ordered PbZr₀.₅Ti₀.₅O₃ (Pmm2)
functional: HSE06 hybrid DFT
theoretical band gap: 3.68 eV